DFT results

DFT-r2SCAN run on trigonal GeSi2O6 (P32), (01-11) surface plane (remark: may be polar) finished: surface energy σ = 1.44 J/m²
r2SCAN+rVV10 run on tetragonal Cs4PbSnGe2 (I-4) finished: volume = 41.5 A^3/atom
DFT-r2SCAN run on orthorhombic Ni3BeSi2 (Pnma) finished: shear modulus of elasticity = 90 GPa, tensile modulus = 231 GPa
DFT-r2SCAN run on spinel CdSc2Se4 finished: E_f = -1.63 eV/atom
DFT-r2SCAN run on monoclinic Cu2IrO5 (C2/c) finished: theoretical band gap = 0.00 eV
DFT-r2SCAN run on Mn2CoGa (Imm2) finished: minimum swap energy ΔE_swap over pairs of unlike atoms = 0.51 eV
DFT-HSE06 run on tetragonal Lu2UTiO8 (I-4) finished: theoretical band gap = 3.80 eV
DFT-r2SCAN run on Y2Al2C3 (R-3m), neutral Al vacancy finished: change in total cell magnetization due to one vacancy = -2.72 μ_B
r2SCAN+rVV10 run on hexagonal Ca3Mg2As3 (P63/mcm) finished: volume = 23.2 A^3/atom
DFT-HSE06 run on tetragonal NdZnSbO (P4/nmm) finished: density = 6.91 g/cm3, energy relative to competing phases = -54 meV/atom
DFT-r2SCAN run on monoclinic YMgAlGeO6 (P21/c), (110) surface plane finished: surface energy σ = 1.16 J/m²
DFT-r2SCAN run on cubic Li3IrH6 (Im-3m), (110) surface plane finished: surface energy σ = 0.52 J/m²